compound, system, theory, IAO net charge q(Hf) [e], mean intrinsic atomic orbital charge per acetate ligand [e], mean IAO charge of the aqua ligands [e], q_IAO(most positive H) [e]
aqueous [Hf(C2H3O2)2(H2O)4]²⁺, "dodecahedral, singlet, ligand bound by 4 carboxyl O; ligand, in any protonation state: acetate", ωB97M-V/SMD//B3LYP-D4 with no outer waters, 1.84, -0.43, 0.26, 0.458